| crystal | symmetry | functional | result |
|---|---|---|---|
| monoclinic Au1 Cu1 In1 Ir1 Sc4 | #10 | r²SCAN | mean interatomic distance between copper and its 14 nearest neighbouring atoms 3.094 Å; mean interatomic distance between gold and its 14 nearest neighbouring atoms 3.121 Å |
| orthorhombic Cu3 Pd1 Ta6 | #38 | r²SCAN | mean interatomic distance between copper and its 14 nearest neighbouring atoms 2.887 Å |
| orthorhombic Au1 Cu1 Hf2 Zn8 | #71 | r²SCAN | mean interatomic distance between copper and its 14 nearest neighbouring atoms 2.837 Å |